compound, space group, case, theory, remark, defect formation enthalpy ΔHf [eV]
CdZn4Se5, #8, "neutral Cd_{Zn} (site 2 of 4), supercell size: 30 atoms, reference: pure elements", DFT (PBEsol), -, 0.28
ZrCl3, #193, "neutral O_{i}, Zr-rich case, periodic cell with 24 atoms", DFT-LDA, doubtful: it includes the strain energy of another functional's geometry, -3.42